First-principles data

- YNi2In5 [Immm]: r²SCAN C$_{abs}$/V of a small sphere in water (400–700 nm) 12 μm²/μm³, C$_{abs}$/V of a small sphere in water (700–1350 nm) 4.6 μm²/μm³
- Ba$_{2}$SnSbO$_{6}$ [Fm-3m, no. 225]: r²SCAN C$_{abs}$/V of a small sphere in water (400–700 nm) 4.5 μm²/μm³, C$_{abs}$/V of a small sphere in water (700–1350 nm) 40 μm²/μm³